r2SCAN+rVV10 run on tetragonal P4mm PbTiO3(001) ferroelectric capacitor with Pt(001) electrodes under short-circuit boundary conditions, 21 cation planes thick, ending in TiO2, fcc Pt strained to fit the film, abrupt single-domain model, planes counted from the interface that the polarization points away from (remark: not checked against measurements) finished: average cation Bader charge in cation layer 13 = 2.29 e, average cation Bader charge in cation layer 14 = 1.43 e, average cation Bader charge in cation layer 15 = 2.29 e, average cation Bader charge in cation layer 16 = 1.43 e, average cation Bader charge in cation layer 17 = 2.29 e, average cation Bader charge in cation layer 18 = 1.43 e